Calculated properties

We ran r²SCAN ΔSCF on r²SCAN+rVV10 geometries on a Br atom (in Br2HHfO; bonded to Hf) of the adsorbed product of the step O-HfBr3* + H2O → O-HfBr2(OH)* + HBr (earlier: HfBr4 binds at O-H and loses Br as HBr) on OH-terminated m-HfO2(-111) (terminal OH: 2.3 nm⁻², bridging OH: 2.3 nm⁻²) (surface coverage 0.76 nm⁻²) (remark: not checked against measurements; the product may have lower forms) and found that its ΔBE(Br 3d5/2) vs. Br bonded to Hf in HfBr4(g) is -2.12 eV, its initial-state component of the Br 3d5/2 binding energy shift with respect to Br bound to Hf in gaseous HfBr4 is -1.33 eV and its final-state component ΔE_final of the Br 3d5/2 shift from Br bonded to Hf in HfBr4 gas is -0.79 eV.
We ran PBEsol ΔSCF on r²SCAN+rVV10 geometries on a Br atom (bonded to Ti, and to 2 Mo of the surface; one of 2 alike) of intact adsorbed TiBr4 on bare Mo(110) surface (surface coverage 0.89 nm⁻²) (remark: not checked against measurements; partly dissociated, with a bond stretched by over 18%; at best metastable, as a reacted form is lower) and found that its ΔBE(Br 3d5/2) vs. Br bonded to Ti in TiBr4(g) (adsorbate-free surface work function Φ added) is -1.55 eV.
We ran HSE06 ΔSCF on r²SCAN+rVV10 geometries on a Br atom (bonded to Si of the surface) of reacted HBr (split into Br (on Si) and H (on Si)) on unpassivated Si(111) surface in the 2×2 adatom–rest-atom structure (surface coverage 0.65 nm⁻²) (remark: not checked against measurements; the real surface's full reconstruction is left out; other products may be lower) and found that its ΔBE(Br 3d5/2) vs. Br bonded to H in HBr(g) is -3.52 eV.
When a Br atom (bonded to Hf, and to Co of the surface; one of 2 alike) of intact adsorbed HfBr4 on bare Co(0001) surface (surface coverage 1.19 nm⁻²) is calculated with RPBE ΔSCF on r²SCAN+rVV10 geometries (remark: not checked against measurements), the ΔBE(Br 3d5/2) vs. Br bonded to Hf in HfBr4(g) (adsorbate-free surface work function Φ added) is -2.28 eV.